First-principles data

When GdScWO6 in P321 is calculated with a search for other structures (r2SCAN+U, from learned potentials' guesses), the energy of the lowest competing structure found in a search relative to this crystal is 31 meV/atom.